Calculated properties

Task: estimate the PBEsol result for substitutional Cl on the O site (Cl_O) in β-Ga₂O₃ (C2/m) (+1 charged defect at the 3-coordinated O site linking two Ga-centered octahedra).
Answer: on-site IFC of Cl (softest axis) 6.7 eV/Å², on-site force constant of Cl along the intermediate principal axis 7.9 eV/Å² and maximum principal value of the onsite force-constant tensor Φii of the chlorine atom 13.8 eV/Å²